DFT results

Formula  Symmetry  Case  Method  Remark  Result
a free-standing (101) film of 8 cation layers cut from polar orthorhombic (Pca21) HfO2  -  polar axis c, with 4 H2O taken up on each face and 1 × (H⁺ taken off on the positive face and H⁺ added on the negative face) per 36 Å² cell  r²SCAN+rVV10  not checked against measurements  mean nearest-neighbor cation–anion distance in cation layer 7 from the polarization's positive face 2.135 Å; mean nearest-neighbor cation–anion distance in cation layer 8 from the polarization's positive face 2.130 Å
single gas-phase pair of neutral Zr and Te atoms  -  unrestricted formalism, lowest electronic state obtained  scalar-relativistic r²SCAN  -  number of excess majority-spin electrons at a distance of 0.8 Å 0.00; number of excess majority-spin electrons at a distance of 0.9 Å 0.00; number of excess majority-spin electrons at a distance of 1 Å 0.00; number of excess majority-spin electrons at a distance of 1.1 Å 0.00; number of excess majority-spin electrons at a distance of 1.2 Å 2; number of excess majority-spin electrons at a distance of 1.3 Å 2
alpha-quartz silicon(IV) oxide  P3221  C substituting for O next to N substituting for O, charge +1, atom: C with 1 N at 1.33 Å and 2 Si at 1.94 to 1.96 Å, part of the defect  PBEsol ΔSCF on r²SCAN geometries  such values missed their lab check; less sure, as charge may have moved towards the hole  C 1s core-level binding energy shift relative to substitutional C on the Si site in charge state 0 -4.53 eV
non-crystalline InGaZnO4  -  O atom (bonded to 2 Ga and 1 Zn at 1.83 to 1.88 Å), no defects, quench #2  r²SCAN with semicore states  such values missed their lab check; a learned potential made the glass  nuclear quadrupole coupling constant C_Q of ¹⁷O 5.17 MHz
4H-carborundum  -  Mn substituting for Si, 4H polytype, charge 0, spin 3/2, on the hexagonal site of Si, about C3v symmetry, nucleus: Si with 4 C at 1.88 to 1.89 Å, 3.09 Å from the atom with the most spin, mean of 6 alike  hybrid DFT (HSE06)  may be spin-contaminated  Voronoi spin population of the atom 0.009 electrons; atomic s spin population ρs (PAW sphere) 0.004 electrons; p-projected spin magnetization within the atom's PAW sphere 0.006 electrons; d contribution to the site's PAW-sphere spin magnetisation -0.003 electrons
wurtzite AlN co-doped with Ca (8.33% of cation sites) and Hf (8.33% of cation sites)  -  (0001) film, -2% biaxial strain, one Al40Ca4Hf4N48 SQS  r²SCAN+rVV10  not checked against measurements  open-circuit LA velocity along c, vL^D 9.26 km/s
adsorbate-free Ru(0001)  -  C atom (in CO; bonded to O, and to Ru of the surface; one of 2 alike) of the adsorbed product of the step Co(C5H5)(CO)* → Co(C5H5)* + CO* (earlier: CoCp(CO)2 dissociates at its bond to CO), areal coverage of 0.99 per square nanometer  r²SCAN ΔSCF on r²SCAN+rVV10 geometries  its lab check passed, but had no case like this; not fully relaxed in its magnetic state; may be in another magnetic state; the product may have lower forms  C 1s core-level binding energy (CLBE, Fermi-level reference, aligned to one measured peak) 285.61 eV
reaction WF(OH)(g) → W(OH)(g) + F(g)  -  -  ωB97M-V//ωB97X-D3(BJ)  not checked against measurements; a ground state's spin is unsure  bond dissociation energy D_0 6.40 eV
gas-phase DEA channel SnCl4(py) + e⁻ → Cl⁻ + SnCl3(py)  -  py: pyridine  PBE0-D3(BJ)//ωB97X-D3(BJ)  not checked against measurements  thermochemical threshold Eth(0 K) -0.23 eV
BaIr2B2  I4/mmm  r2SCAN lattice parameters and atomic positions  r²SCAN + Boltzmann transport with a constant mean free path  this method missed its lab check; the bands' parts of the mean Hall coefficient nearly cancel, so unequal scattering could change even its sign  ordinary RH at 295 K (H ∥ a, low-field limit, negative if electron-like) -9.06 ×10⁻¹⁰ m³/C; low-field ordinary Hall coefficient RH at 295 K for B ∥ c 13.3 ×10⁻¹⁰ m³/C; orientationally averaged weak-field ordinary Hall coefficient at 295 K -1.62 ×10⁻¹⁰ m³/C
the gas-phase dissociative ionization e⁻ + SnH3(SiH3) → SnH2(SiH3)⁺ + H + 2 e⁻  -  -  r²SCAN-D4//ωB97X-D3(BJ)  not checked against measurements  thermochemical threshold Eth(0 K) 10.34 eV
LaNiIn4  Cmcm  r2SCAN structure, axes a < c < b  DFT (r2SCAN)  -  average Fermi velocity 6.76 ×10⁵ m/s
amorphous InGaZnO_x (In/Ga/Zn molar ratio 3/1/2)  -  96 O atoms, no defects, quench #1  DFT (r2SCAN)  not checked against measurements; a learned potential made the glass  standard deviation of the initial-state O 1s core-level shift across atoms 0.34 eV; lowest initial-state O 1s BE shift relative to the site average -0.74 eV; maximum initial-state O 1s binding-energy shift relative to the mean over these atoms 0.81 eV
RhCl* → Rh* + Cl* dissociation on Si-terminated RhSi(011) (MnP type, axes b < a < c)  -  -  RPBE//rev-vdW-DF2  this method puts whole depositions too far uphill  ΔrE for separately adsorbed species -0.12 eV
bare Mo(110)  -  surface Mo atom (bonded to H and 10 Mo, and to 2 C and Ru of the adsorbate; 0.3 Å above the adsorbate-free surface's top heavy atom) beside intact adsorbed RuCpEt(CO)2, coverage 0.89 per nm²  RPBE ΔSCF on r²SCAN+rVV10 geometries  its lab check passed, but had no case like this  Mo 3d5/2 core-level binding energy (CLBE, Fermi-level reference, aligned to one measured peak) 228.10 eV; binding energy offset of the molybdenum 3d5/2 photoemission peak from the substrate's own peak 0.20 eV
non-crystalline Ga2O3  -  Ga atom (bonded to 5 O at 1.81 to 2.10 Å), no defects, quench #3  r²SCAN with semicore states  such values missed their lab check; a learned potential made the glass  quadrupole interaction constant C_Q of the ⁷¹Ga nucleus -18.4 MHz
ionizing collision of an electron with a free SiFCl2Br molecule producing SiFCl2 + Br⁺ + 2e  -  -  B2GP-PLYP-D3(BJ)//ωB97X-D3(BJ)  not checked against measurements  thermochemical threshold Eth(0 K) 15.65 eV
cubic boron monoarsenide  F-43m  O interstitial  hybrid DFT (HSE06)  -  minimum O–B interatomic distance in charge state 0 1.37 Å
amorphous InGaZnO_x (In/Ga/Zn molar ratio 1/3/2)  -  Ga atom (bonded to 4 O; 3.43 Å from the defect) at an O vacancy (charge +2; the missing O was bonded to 2 Ga and 1 Zn; nearest metals Ga at 2.3 Å, Zn at 2.7 Å, Ga at 3.2 Å, Ga at 3.4 Å and Zn at 3.5 Å)  DFT (r2SCAN)  such values missed their lab check; a learned potential made the glass; the sign means little, as η is near 1  quadrupole interaction constant C_Q of the ⁷¹Ga nucleus -9.2 MHz; EFG asymmetry parameter η 0.98
regular Hf-O bond near the interface of orthorhombic Hf0.5Zr0.5O2(100) on amorphous SiO2  -  0.2 Å into the orthorhombic Hf0.5Zr0.5O2 from interface 1, total charge 0, reaction: Hf-O + H2 → Hf-H + H-O  r²SCAN+rVV10  one path at one site in one model; not checked against measurements  initial-state energy on the reaction path, measured from the bare neutral site and isolated H2 -0.16 eV; apparent activation energy relative to the separated neutral site and gas-phase H2 2.29 eV; EFS relative to neutral site + H2(g) 0.38 eV
second intermediate in the aqueous cleavage of the Ge-O bond of GeCl3-OGeH3 (a cluster model of GeO2) by H2O2 (keeping its O-O bond)  -  3 further explicit waters, etchant at 1 mol/L, associative path; at this point: adduct  ωB97M-V/SMD//B3LYP-D4  -  Wiberg bond order (WBO) of the germanium–oxygen bond to the leaving group 0.72; IAO net charge q(Ge) of the central atom 1.33 e; intrinsic atomic orbital (IAO) charge of the departing oxygen -0.89 e
gaseous PH(CF3)⁺  -  singlet, rearranged, cation of: hydrido(trifluoromethyl)phosphorus  ωB97X-D3(BJ)  -  phosphorus–hydrogen distance 1.424 Å; phosphorus–carbon distance 1.851 Å
gaseous SnCl3  -  name: tin trichloride  ωB97M-V//ωB97X-D3(BJ)  not checked against measurements  vertical ionisation energy (VIE) 9.64 eV; adiabatic ionization potential 8.67 eV; electron affinity (vertical) 3.30 eV; EA_ad 4.09 eV; vertical detachment energy (VDE) of the anion 4.57 eV
gaseous BFBr2⁻  -  doublet, anion of: dibromofluoroborane  ωB97X-D3(BJ)  -  B partial atomic charge (Hirshfeld) -0.10 e; F partial atomic charge (Hirshfeld) -0.23 e; partial charge per Br atom (Hirshfeld) -0.33 e; B Hirshfeld spin population 0.67; F Hirshfeld spin population 0.07; integrated spin density on each Br atom (Hirshfeld partitioning) 0.13